Calculated properties

Within DFT-LDA, AlGaPAs in Pmm2 (1 + 1 superlattice) is found to have a hole mass (harmonic mean over directions) of 0.212 m_e. cubic Li2CuGe in F-43m, #216 was studied in GGA-PBE, where its density of states within about 0.4 eV of the Fermi level equals 0.264 states/eV per atom. A two-dimensional structure of molybdenum diselenide (bilayer, parallel stacking, Se over Se) was studied in DFT-LDA, where its electron affinity equals 4.12 eV. Within rVV10, TaNbCS in Imm2 (remark: doubtful: it includes the strain energy of another functional's geometry) is found to have a formation energy of -0.67 eV/atom. Within HSE, a two-dimensional structure of molybdenum ditelluride is found to have an ionization potential of 5.22 eV. rhombohedral PdBrCl in R-3m, #166 ((2+2) SL) was studied in rev-vdW-DF2, where its density equals 5.476 g/cm³, its mean distance to the nearest neighbour equals 2.587 Å, its lattice constant a equals 3.752 Å, its lattice constant c equals 33.09 Å, its mean distance from Br to its 3 nearest neighbours equals 2.638 Å and its mean distance from Cl to its 3 nearest neighbours equals 2.536 Å. Within SevenNet-0 (machine-learned potential), tetragonal ZnFeCo2 in P4/mmm, #123 is found to have a volume of 11.6 Å³/atom. Within HSE06@PBE, a two-dimensional structure of InGaS2 (bilayer, parallel stacking, S over S) is found to have a computed band gap of 2.41 eV. A two-dimensional structure of WSTe (bilayer, parallel stacking, S over W) was studied in PBE+D3(BJ), where its lattice constant a equals 3.327 Å, its mean distance to the nearest neighbour equals 2.525 Å, its height between the outermost atoms equals 9.840 Å and its spacing of the two layers' centres equals 6.432 Å. Ti5Nb in Cm was studied in GGA-PBE, where its formation energy equals 0.05 eV/atom. Within GGA-PBE, LiAlPBr in P63mc is found to have a density of states within about 0.4 eV of the Fermi level of 0.348 states/eV per atom. Within GGA-PBE, trigonal Al2B2N2AsP in P3m1, #156 ((2+2) SL) is found to have an electron effective mass of 0.27 m_e.